First-principles data

## a-InGaZnO4 cooled at a rate of 270 × 10¹² K/s, Zn atom (bonded to 4 O; 2.33 Å from the defect) at interstitial H (charge +1; as a hydroxyl; nearest metals Zn at 2.3 Å, In at 2.5 Å, Zn at 2.8 Å, In at 2.9 Å and Zn at 3.1 Å)
DFT (r2SCAN) results
remark: such values missed their lab check; a learned potential made the glass
QCC C_Q for Zn-67: 19.3 MHz
electric field gradient asymmetry parameter: 0.76

## gas-phase reaction MoO(OMe)4 → MoO(OMe)3 + OMe
r²SCAN-D4//PBE0-D3(BJ) results
remark: not checked against measurements
bond strength as the dissociation enthalpy at T = 298 K: 288.8 kJ mol⁻¹

## solid-phase Fe(CO)5, C2/c molecular crystal with 2 formula units in the primitive unit cell
PBE0-D4//rev-vdW-DF2 results
remark: the same calculation in rev-vdW-DF2 missed its lab check on differences between like compounds
sublimation energy at 0 K without ZPE: 59.9 kJ mol⁻¹
solid-to-gas enthalpy change at 298 K: 55.1 kJ mol⁻¹
D4 dispersion contribution to the static sublimation energy: 65.5 kJ mol⁻¹

## amorphous Al3Y, melt-quenched
LDA on PBEsol geometries results
remark: a learned potential made the glass
DOS at the Fermi level: 0.50 states/(eV atom)
energy above the P63/mmc crystal: 0.197 eV/atom